First-principles data

| formula | symmetry | case | theory | remark | ionization potential [eV] |
|---|---|---|---|---|---|
| RhGeTe | Pbca | (001) surface, 11.5 Å film | HSE06 hybrid DFT | - | 5.50 |
| GaBaGeH(11-20) surface | P3m1 | 8.6-Å-thick slab | r2SCAN meta-GGA | - | 3.66 |
| CdNaAs(001) surface | Pnma | 8.0-Å-thick slab | WC | - | 2.99 |
| Bi2UO6(10-10) surface | P-3m1 | 10.0-Å-thick slab | HISS | - | 7.30 |
| Sn2Ge3SeTe4 | R3m | (11-20) surface, 8.7 Å film | r2SCAN meta-GGA | - | 4.97 |
| Ca2RbCl5(100) surface | Immm | 8.4-Å-thick slab | DFT (PBEsol) | - | 6.59 |
| AlBN2(100) surface | P-4m2 | 9.8-Å-thick slab | r2SCAN meta-GGA | - | 5.72 |
| ordered InP0.75As0.25(11-20) surface | P3m1 | 8.4-Å-thick slab | HISS | - | 5.97 |
| FeSb2O6 | - | (100) film, about 9 Å thick, with S for the outermost O | DFT-LDA | - | 5.67 |
| K3InBr4 | I4/mmm | (100) surface, 16.3 Å film | DFT-LDA | - | 4.98 |
| SnS2 | - | sheet | r2SCAN meta-GGA | - | 7.12 |
| Cd2MgSe3(10-10) surface | P-3m1 | 10.3-Å-thick slab | DFT-LDA | - | 5.17 |
| TaZrN3(100) surface | Pnma | 5.7-Å-thick slab | DFT (PBEsol) | - | 5.64 |
| ordered Cd0.75Hg0.25O(110) surface | Pmn21 | 9.6-Å-thick slab | DFT-LDA | - | 6.28 |
| TaCuRb2S4(100) surface | Fddd | 5.5-Å-thick slab | DFT (PBEsol) | - | 4.46 |
| GaAl2N3 | P31m | (10-10) surface, 4.7 Å film | DFT (PBEsol) | - | 5.50 |
| MgZnS2 | Pnma | (010) surface, 3.7 Å film | r2SCAN meta-GGA | doubtful: the cells may differ in a second way, such as a distortion that only some of them made, so their differences needn't come from the stated change | 6.69 |
| TiTa2O6(001) surface | P42/mnm | 8.9-Å-thick slab | DFT (PBEsol) | - | 4.28 |
| Ga2HgPo4(101) surface | I-42m | 5.5-Å-thick slab | r2SCAN meta-GGA | - | 5.10 |
| SnGe2(100) surface | I-4m2 | H-terminated 4.2 Å slab | HSE12+SOC | doubtful: this k-mesh is coarse for a metal | 5.26 |
| GaAl2B3N6(10-10) surface | P31m | 8.6-Å-thick slab | DFT-LDA | - | 5.39 |
| Po3Bi2 | R-3m | sheet, number of layers: 1 | HSEsol | - | 5.24 |
| CdAl4As4Se | R3m | (11-20) surface, 6.1 Å film | r2SCAN meta-GGA | - | 5.56 |
| ordered FrBr0.4I0.6(110) surface | C2/m | 10.1-Å-thick slab | r²SCAN+D3(BJ)-ATM | - | 5.28 |